r2SCAN+rVV10 run on α-cristobalite SiO2(101) with 4.9 single silanols per nm², Ta atom (bonded to 5 Br, and to O of the surface) of intact adsorbed TaBr5, coverage 0.61 per nm² finished: shortest bond length Ta-Br = 2.40 Å, longest bond length Ta-Br = 2.52 Å, bond length Ta-O (to the surface) = 2.33 Å, height above the adsorbate-free surface's top heavy atom = 2.0 Å
r²SCAN run on amorphous In-Ga oxide (In:Ga = 2:1), O atom (bonded to 3 In and 1 Ga; 3.43 Å from the defect) at an O vacancy holding one H (charge -1; as H on metal; the missing O was bonded to 2 In and 2 Ga; nearest metals In at 1.6 Å, In at 2.0 Å, Ga at 2.2 Å, Ga at 3.0 Å and Ga at 3.3 Å) (remark: such values missed their lab check; a learned potential made the glass; it may ionize in a larger cell; metals trap two of the electrons, and in HSE06 such forms are almost never as stable as charge +1; includes a lasting rearrangement of the glass) finished: quadrupole coupling C_Q of ¹⁷O = -2.05 MHz, field-gradient asymmetry η = 0.46
optB88-vdW//rev-vdW-DF2 run on Ti(CH3)Cl3 adsorbed on Si-terminated C54-TiSi2(111) precovered with 8.8 Si per nm², 1.36 nm² cell (remark: the same calculation in rev-vdW-DF2 missed its lab check on clean surfaces; an adsorbed state may be short-lived) finished: change in adsorption energy from the clean surface (positive if weaker) = 0.53 eV
r2SCAN on r2SCAN+rVV10 geometries run on hydroxylated wurtzite ZnO(0001), with 5.6 bridging OH per nm², surface Zn atom (bonded to 3 O, and to O of the adsorbate; 1.3 Å below the adsorbate-free surface's top heavy atom) beside intact adsorbed H2O, coverage 0.92 per nm² (remark: the slab has an unscreened polarization field; a bond of the surface opens) finished: Bader charge of Zn (ground state) = 1.29 e, Bader charge of Zn (with the core hole, counting its charge) = 1.88 e